First-principles data

crystal; space group; case; functional; remark; result; experiment
LuVO3; Pnma; -; derived from the RPA on the spins' coupling (on r²SCAN+U's orbitals); too small to rank the orders; ΔE_RPA = E(FM) − E(lowest antiparallel order) 0.0 meV per magnetic atom; -
MgZnO2; P3m1; -; AFQMC on the volume (against r²SCAN); -; AFQMC volume correction 0.8 %; -
NaCu3Ti4O12; Im-3; -; DFT (r2SCAN); -; "crystal density 4.98 g/cc; E_hull (compound itself excluded from the hull) 18 meV/atom; E_coh per atom 5.65 eV per atom"; -
ScV2Ga4; I4/mmm; (001) surface; DFT (r2SCAN); -; surface energy σ 1.65 J m-2; -
YSb3S6; P21/m; (10-1) surface; r²SCAN+rVV10; -; surface energy σ 0.28 J m-2; -
KH2AsO4; Fdd2; -; DFT (r2SCAN); -; "crystal density 2.86 g/cc; E_hull (compound itself excluded from the hull) -30 meV/atom; E_coh per atom 3.94 eV per atom"; KH2AsO4 (I-42d): density = 2.867 g/cm³ (single crystal, 293 K)
Nb5Pd4P4; I4/m; -; DFT (r2SCAN); -; formation energy per atom -0.82 eV per atom; -
Fe2CoGa; F-43m; (331) surface; DFT (r2SCAN); -; surface energy σ 2.12 J m-2; -
Mg4TeSe3; R-3m; -; r²SCAN+rVV10; -; volume 21.7 A^3/atom; -
MnSnF4; Cmc21; -; r²SCAN+U; -; "elastic shear modulus 18 GPa; tensile modulus 45 GPa"; -
CaSc2O; R-3m; -; DFT (r2SCAN); -; "maximum local magnetic moment 0.18 μ_B; saturation magnetic polarisation Js 0.00 T; absolute spin polarisation at the Fermi level 0.00 %; energy advantage of parallel spin alignment over the best alternative arrangement -17 meV per magnetic atom"; -
ZrTaN; P4/nmm; (001) surface; DFT (r2SCAN); -; surface energy σ 1.77 J m-2; -